compound	symmetry	case	method	QTAIM charge of a single O atom 1.8 Å away from the defect centre [e]	average net Bader charge of 2 oxygen atoms at a distance of 1.9 Å from the defect centre [e]	QTAIM charge of a single Si atom 3.0 Å away from the defect centre [e]	average net Bader charge of 2 silicon atoms at a distance of 3.3 Å from the defect centre [e]	QTAIM charge of a single O atom 3.4 Å away from the defect centre [e]	average net Bader charge of 2 oxygen atoms at a distance of 3.7 Å from the defect centre [e]
alpha-quartz O2Si	P3221	Zr(Si)–F(O), charge +1	r²SCAN	-1.41	-1.40	3.24	3.21	-1.61	-1.61